DFT results

formula  space group  case  functional  remark  result
K2AgBi  No. 63  -  HSE06 + spin-orbit coupling  -  Seebeck coefficient α at 600 K without doping -594 μV K⁻¹; Seebeck coefficient α at 900 K without doping -421 μV K⁻¹
Cs3GeF7  No. 127  p-type transport  HSE06 + spin-orbit coupling  -  Seebeck coefficient at 900 K and a carrier concentration of 1e+18 cm⁻³ 852 μV K⁻¹; Seebeck coefficient at 900 K and a carrier concentration of 1e+19 cm⁻³ 654 μV K⁻¹; Seebeck coefficient at 900 K and a carrier concentration of 1e+20 cm⁻³ 455 μV K⁻¹; Seebeck coefficient at 900 K and a carrier concentration of 1e+21 cm⁻³ 255 μV K⁻¹
Sr2Zn2O2TeS  No. 156  -  r2SCAN + spin-orbit coupling  The undoped crystal's own electrons and holes change the coefficient by 10 μV/K or more up to 10¹⁸ per cm³ at 900 K, and the second set's often at heavier doping and lower temperature too. Those values hang on the gap, and on giving electrons and holes the same relaxation time. r2SCAN usually makes a gap too narrow. HSE06 gives these bands a gap of 1.30 eV  undoped a-axis Seebeck coefficient at 600 K -33 μV K⁻¹; undoped a-axis Seebeck coefficient at 900 K -59 μV K⁻¹; intrinsic c-axis thermopower at 600 K -847 μV K⁻¹; intrinsic c-axis thermopower at 900 K -596 μV K⁻¹
double perovskite Ba2ErRuO6  -  -  r2SCAN and HSE06  -  highest polar LO phonon frequency 718 cm⁻¹